Computed values

| Formula | System | Functional | Remark | Result |
|---|---|---|---|---|
| clean (0001) surface of ruthenium | reaction [C2H2O2]H* + RuO4 → [C2H2O2]ORuO2(OH)* at a full inhibitor layer of acetic acid (bound by AcOH → C2H3O2* + ½ H2; 7.6 per nm²), 1.57 nm² periodic slab, gas held at 10 Pa | transition-state theory on optB88-vdW//r2SCAN+rVV10 | not checked against measurements; each molecule is taken to wait as the bound ion; from a constrained structure, not a true saddle; the adsorbed precursor is ionized, so this holds only at about one per cell; with estimated vibrations | log10(k/s⁻¹) from the adsorbed state at 250 °C -1.9; log10(forward TOF / s⁻¹) at 250 °C, without the back reaction -2.9 |
| (1̄11) facet of monoclinic HfO₂ bearing 2.3 terminal and 2.3 bridging hydroxyl (OH) groups per square nanometer | reaction Hf(NMe2)4 → Hf(NMe2)3* + NMe2* (Hf(NMe2)4 = tetrakis(dimethylamido)hafnium) at a full inhibitor layer of aniline (bound by aniline + OH* → C6H6N* + H2O; 4.6 per nm²), 1.31 nm² periodic slab, gas held at 10 Pa | transition-state theory on HSE06-D3(BJ)//r2SCAN+rVV10 | not checked against measurements; from a constrained structure, not a true saddle; the inhibitors move aside, over an unknown barrier; with estimated vibrations | log10(k/s⁻¹) from the adsorbed state at 250 °C -113.2 |
| clean (110) surface of tungsten | reaction [C6H5N]H* + LaCp3 → [C6H5N]La(C5H5)2* + CpH (LaCp3 = tris(cyclopentadienyl)lanthanum) at a full inhibitor layer of aniline (bound by aniline → C6H6N* + ½ H2; 2.7 per nm²), 1.48 nm² periodic slab, gas held at 10 Pa | transition-state theory on optB88-vdW//r2SCAN+rVV10 | not checked against measurements; with estimated vibrations | log10(k/s⁻¹) from the adsorbed state at 250 °C -2.3 |
| amorphous SiO2 with 4.1 OH per nm² | reaction O-[C3H9Si]* + AlHMe2 → O-AlHMe* + [C3H9Si]Me (AlHMe2 = hydridodimethylaluminium) at a full inhibitor layer of (dimethylamino)trimethylsilane (bound by SiMe3(NMe2) + H* → SiC3H9* + C2H7N; 2.8 per nm²), less one molecule per cell,, 1.45 nm² cell, gas at 10 Pa | transition-state theory on optB88-vdW//r2SCAN+rVV10 | not checked against measurements; one patch of a glass that a learned potential made; the slab has a lower form; with estimated vibrations | log10(k/s⁻¹) from the adsorbed state at 250 °C -3.2 |
| TiN (100), bare | reaction Mo(cht)(CO)3 → Mo(cht)(CO)2* + CO* (Mo(cht)(CO)3 = tricarbonyl(cycloheptatriene)molybdenum) at a full inhibitor layer of trimethoxy(propyl)silane (bound by Si(nPr)(OMe)3 → SiC5H13O2* + CH3O*; 1.7 per nm²), 1.78 nm² periodic slab, gas held at 10 Pa | transition-state theory on optB88-vdW//r2SCAN+rVV10 | not checked against measurements; the top may be a constrained point on the way into the layer; with estimated vibrations | log10(k/s⁻¹) from the adsorbed state at 250 °C -2.8 |
| clean (111) surface of copper | reaction HfCp(NMe2)3 → Hf(C5H5)(NMe2)2* + NMe2* (HfCp(NMe2)3 = (cyclopentadienyl)tris(dimethylamido)hafnium) at a full inhibitor layer of isopropanol (bound by iPrOH → C3H7O* + ½ H2; 3.4 per nm²), less one molecule per cell,, 1.48 nm² periodic slab, gas held at 10 Pa | transition-state theory on optB88-vdW//r2SCAN+rVV10 | not checked against measurements; a lower path may exist; the inhibitors move aside, over an unknown barrier; with estimated vibrations | log10(k/s⁻¹) from the adsorbed state at 250 °C -14.2 |
| amorphous MoO3 with 4.1 OH per nm² (a model of molybdenum's native oxide) | reaction MoCp2H2 → MoH(C5H5)2* + H* (MoCp2H2 = bis(cyclopentadienyl)dihydridomolybdenum), 1.46 nm² cell, gas at 10 Pa | transition-state theory on HSE06-D3(BJ)//r2SCAN+rVV10 | r2SCAN+rVV10 missed its lab check on sticking probabilities; one patch of a glass that a learned potential made; the path was followed in a higher electronic state | log10(k/s⁻¹) from the adsorbed state at 250 °C -1.8; decadic logarithm of the reverse reaction rate constant, k in s⁻¹, at 250 °C 11.5; log10(forward TOF / s⁻¹) at 250 °C, without the back reaction -1.8 |